Simulation summary

orthorhombic C2UW(012) surface in No. 62 by r²SCAN -> specific surface energy 2.54 J/m^2
cubic Ni4ScZn(331) surface in No. 216, NSP calculation by r²SCAN -> specific surface energy 2.20 J/m^2
tetragonal P2Rh2Sr(103) surface in No. 139 by r²SCAN -> specific surface energy 0.80 J/m^2
Sb4SeS2 in R-3m, (10-17) surface by r²SCAN+D4 -> specific surface energy 0.44 J/m^2
Sc3Ag4Al4 in Immm, (105) surface by LDA -> specific surface energy 1.42 J/m^2
monoclinic B3LaO10Sr4(20-1) surface in No. 8 by r²SCAN -> specific surface energy 0.66 J/m^2
PaZrCo in P4/mbm, (111) surface, no spin by r²SCAN -> specific surface energy 1.83 J/m^2
monoclinic ordered Ga0.25Al0.75N(10-1) surface in No. 8 by r²SCAN -> specific surface energy 2.28 J/m^2
tetragonal O6Sn2Ti(210) surface in No. 136 by r²SCAN (remark: may be polar) -> specific surface energy 1.40 J/m^2
monoclinic Cd7Cu16S16Sn8Te16W(110) surface in No. 8 by r²SCAN+rVV10 -> specific surface energy 0.48 J/m^2
orthorhombic Al16O40TaTi7(011) surface in No. 42 by r²SCAN -> specific surface energy 1.02 J/m^2
cubic ReTa2Tc(111) surface in No. 225 by r²SCAN -> specific surface energy 3.61 J/m^2
Rh2AuSn4 in C2/m, (20-1) surface by r²SCAN -> specific surface energy 0.82 J/m^2
tetragonal Bi3In5(111) surface in No. 140 by r²SCAN+rVV10 -> specific surface energy 0.50 J/m^2
CaPd4Sn2 in P42/mnm, (221) surface by r²SCAN -> specific surface energy 1.03 J/m^2
Ag16Zn8GeSi7Se32 in I-4, (121) surface by r²SCAN -> specific surface energy 0.40 J/m^2